Computed values

[r2SCAN meta-GGA] KSr4(BO3)3 (Ama2): bulk modulus = 84 GPa
[r2SCAN meta-GGA] Aurivillius-phase Bi2W2O9 (Pbcn): magnetic moment = 0.0 μB per atom